H segregated at the Σ5 (210)[001] symmetric tilt grain boundary in bcc W (best interstitial site found, one segregated atom per 0.90 nm² of boundary plane) was studied in r²SCAN (remark: this method missed its lab check), where its segregation energy from an interstitial site in bulk W (negative if bound) equals -1.03 eV.